First-principles data

We ran transition-state theory on r2SCAN+rVV10 with PBEsol's prefactor on a single Rh adatom at a densely packed step edge of Nb(110) (remark: this method missed its lab check on barriers; the program warned about an electronic state; the slab's magnetism may be an artefact) and found that its edge-diffusion jump rate per path along the base of the step at 25 °C is 37000 s⁻¹, its edge-diffusion jump rate per path along the base of the step at 100 °C is 1.3e+06 s⁻¹, its edge-diffusion jump rate per path along the base of the step at 250 °C is 8e+07 s⁻¹ and its edge-diffusion jump rate per path along the base of the step at 400 °C is 7.7e+08 s⁻¹. When a single Ru adatom at a close-packed step of V(110) is calculated with transition-state theory on PBEsol (remark: the same calculation in r2SCAN+rVV10 missed its lab check on barriers), the edge-diffusion jump rate per path along the base of the step at 25 °C is 3.2e+06 s⁻¹, the edge-diffusion jump rate per path along the base of the step at 100 °C is 5e+07 s⁻¹, the edge-diffusion jump rate per path along the base of the step at 250 °C is 1.1e+09 s⁻¹ and the edge-diffusion jump rate per path along the base of the step at 400 °C is 6.2e+09 s⁻¹. We ran transition-state theory on RPBE with r2SCAN+rVV10's prefactor on a single Cu adatom at a type-A step edge (square microfacet) of Ag(111) (remark: the same calculation in r2SCAN+rVV10 missed its lab check on barriers) and found that its edge-diffusion jump rate per path along the base of the step at 25 °C is 1.2e+07 s⁻¹, its edge-diffusion jump rate per path along the base of the step at 100 °C is 1.5e+08 s⁻¹, its edge-diffusion jump rate per path along the base of the step at 250 °C is 2.8e+09 s⁻¹ and its edge-diffusion jump rate per path along the base of the step at 400 °C is 1.4e+10 s⁻¹. When a single Zr adatom at a densely packed step edge of Au(100) is calculated with transition-state theory on PBEsol (remark: the same calculation in r2SCAN+rVV10 missed its lab check on barriers; the adatom is metastable, as it's lower once it enters or rearranges the surface; the prefactor is assumed, and may be tenfold off), the edge-diffusion jump rate per path along the base of the step at 25 °C is 100000 s⁻¹, the edge-diffusion jump rate per path along the base of the step at 100 °C is 4.6e+06 s⁻¹, the edge-diffusion jump rate per path along the base of the step at 250 °C is 3.9e+08 s⁻¹ and the edge-diffusion jump rate per path along the base of the step at 400 °C is 5e+09 s⁻¹. We ran transition-state theory on RPBE with r2SCAN+rVV10's prefactor on a single In adatom at a type-A step edge (square microfacet) of Zn(0001) (remark: the same calculation in r2SCAN+rVV10 missed its lab check on barriers; only a scale, as the barrier is under 3 kT) and found that its edge-diffusion jump rate per path along the base of the step at 25 °C is 1.5e+11 s⁻¹, its edge-diffusion jump rate per path along the base of the step at 100 °C is 2.3e+11 s⁻¹, its edge-diffusion jump rate per path along the base of the step at 250 °C is 3.7e+11 s⁻¹ and its edge-diffusion jump rate per path along the base of the step at 400 °C is 4.9e+11 s⁻¹. We ran transition-state theory on PBEsol with r2SCAN+rVV10's prefactor on In/Ir(111) (single adatom, B step, triangular microfacet) (remark: the same calculation in r2SCAN+rVV10 missed its lab check on barriers) and found that its edge-diffusion jump rate per path along the base of the step at 25 °C is 5.1e+06 s⁻¹, its edge-diffusion jump rate per path along the base of the step at 100 °C is 6.5e+07 s⁻¹, its edge-diffusion jump rate per path along the base of the step at 250 °C is 1.2e+09 s⁻¹ and its edge-diffusion jump rate per path along the base of the step at 400 °C is 6e+09 s⁻¹. When Fe/Rh(111) (single adatom, B step, triangular microfacet) is calculated with transition-state theory on PBEsol (remark: the same calculation in r2SCAN+rVV10 missed its lab check on barriers), the edge-diffusion jump rate per path along the base of the step at 25 °C is 35000 s⁻¹, the edge-diffusion jump rate per path along the base of the step at 100 °C is 1.3e+06 s⁻¹, the edge-diffusion jump rate per path along the base of the step at 250 °C is 8.1e+07 s⁻¹ and the edge-diffusion jump rate per path along the base of the step at 400 °C is 8e+08 s⁻¹. We ran transition-state theory on r2SCAN+rVV10 with PBEsol's prefactor on Rh/Pt(111) (single adatom, B step, triangular microfacet) (remark: this method missed its lab check on barriers; functionals disagree on its spin; the slab's magnetism may be an artefact) and found that its edge-diffusion jump rate per path along the base of the step at 25 °C is 14000 s⁻¹, its edge-diffusion jump rate per path along the base of the step at 100 °C is 580000 s⁻¹, its edge-diffusion jump rate per path along the base of the step at 250 °C is 4.2e+07 s⁻¹ and its edge-diffusion jump rate per path along the base of the step at 400 °C is 4.5e+08 s⁻¹. We ran transition-state theory on r2SCAN+rVV10 on a single Mg adatom at an A step (with a square microfacet) of Cu(111) (remark: this method missed its lab check on barriers) and found that its edge-diffusion jump rate per path along the base of the step at 25 °C is 7.6e+09 s⁻¹, its edge-diffusion jump rate per path along the base of the step at 100 °C is 2.6e+10 s⁻¹ and its edge-diffusion jump rate per path along the base of the step at 250 °C is 1.1e+11 s⁻¹. When a single Ir adatom at a type-A step edge (square microfacet) of Ti(0001) is calculated with transition-state theory on RPBE with PBEsol's prefactor (remark: the same calculation in r2SCAN+rVV10 missed its lab check on barriers; the adatom is metastable, as it's lower once it enters or rearranges the surface; the prefactor is assumed, and may be tenfold off), the edge-diffusion jump rate per path along the base of the step at 25 °C is 6500 s⁻¹, the edge-diffusion jump rate per path along the base of the step at 100 °C is 330000 s⁻¹, the edge-diffusion jump rate per path along the base of the step at 250 °C is 3e+07 s⁻¹ and the edge-diffusion jump rate per path along the base of the step at 400 °C is 3.6e+08 s⁻¹. When Zn/Pd(111) (single adatom, B step, triangular microfacet) is calculated with transition-state theory on r2SCAN+rVV10 with PBEsol's prefactor (remark: this method missed its lab check on barriers; the slab's magnetism may be an artefact), the edge-diffusion jump rate per path along the base of the step at 25 °C is 9.9e+06 s⁻¹, the edge-diffusion jump rate per path along the base of the step at 100 °C is 1.2e+08 s⁻¹, the edge-diffusion jump rate per path along the base of the step at 250 °C is 1.9e+09 s⁻¹ and the edge-diffusion jump rate per path along the base of the step at 400 °C is 9e+09 s⁻¹. We ran transition-state theory on RPBE with PBEsol's prefactor on a single Nb adatom at an A step (with a square microfacet) of Ru(0001) (remark: the same calculation in r2SCAN+rVV10 missed its lab check on barriers) and found that its edge-diffusion jump rate per path along the base of the step at 25 °C is 0.034 s⁻¹, its edge-diffusion jump rate per path along the base of the step at 100 °C is 23 s⁻¹, its edge-diffusion jump rate per path along the base of the step at 250 °C is 39000 s⁻¹ and its edge-diffusion jump rate per path along the base of the step at 400 °C is 2.4e+06 s⁻¹.